Simulation summary

| Crystal | Symmetry | Case | Method | Remark | Result |
|---|---|---|---|---|---|
| ordered W₀.₇₅Mo₀.₂₅Se₂ | P-6m2 | - | GFN1-xTB (tight binding) | - | hole conductivity effective mass (directional harmonic mean) 0.797 m_0 |
| Sr2ZrTiO6 | P4/mmm | at 15 GPa | LDA | - | hole conductivity effective mass (directional harmonic mean) 1.171 m_0 |
| In4Se3S | P3m1 | P3m1 order with 0% unlike pairs | LDA | doubtful: the gap is so narrow that the bands may be inverted | hole conductivity effective mass (directional harmonic mean) 0.075 m_0 |
| CsRbGe₂Cl₆ | Pm | +1.6% uniaxial strain parallel to [100] | GGA-PBEsol | doubtful | hole conductivity effective mass (directional harmonic mean) 2.310 m_0 |
| H3AlO3 | P212121 | - | LDA | doubtful | hole conductivity effective mass (directional harmonic mean) 2.452 m_0 |
| In₃Al₂P₂As₃ | R3m | in the In₃Ga₂P₂As₃ lattice | GGA-PBEsol | - | hole conductivity effective mass (directional harmonic mean) 0.149 m_0 |
| In3GaAl2P6 | P3m1 | +2.25% shear strain between [11-20] and [0001] | LDA | - | hole conductivity effective mass (directional harmonic mean) 0.238 m_0; E(ε) − E(0) 1.257 meV atom⁻¹; shearing stress 0.800 GPa |
| Zn2SiO4 | I-42d | +1.5% biaxial strain in the (001) plane | r²SCAN | doubtful | hole conductivity effective mass (directional harmonic mean) 2.740 m_0 |
| CaPbTi₂O₆ | Pmm2 | - | GGA-PBE | doubtful | hole conductivity effective mass (directional harmonic mean) 1.413 m_0 |
| ordered ZnSe₀.₄Te₀.₆ | R3m | - | GGA-PBE | - | hole conductivity effective mass (directional harmonic mean) 0.195 m_0 |
| Cd₂Sc₂InGaO₈ | C2/m | -3% equibiaxial strain in (010) | SCAN | doubtful | hole conductivity effective mass (directional harmonic mean) 1.406 m_0 |
| Li₂ZnSnS₄ | Pmn2₁ | - | SCAN | - | hole conductivity effective mass (directional harmonic mean) 0.794 m_0 |
| Pb3SnTi2O9 | P4mm | - | GGA-PBEsol | - | hole conductivity effective mass (directional harmonic mean) 0.574 m_0 |
| PbAl₂HfO₆ | R32 | - | TPSS | - | hole conductivity effective mass (directional harmonic mean) 1.266 m_0 |
| ordered CuCl₀.₂₅I₀.₇₅ | Cm | - | GGA-PBEsol | - | hole conductivity effective mass (directional harmonic mean) 0.469 m_0 |
| Mg4HgO5 | Immm | - | PBE+D3 | doubtful | hole conductivity effective mass (directional harmonic mean) 2.148 m_0 |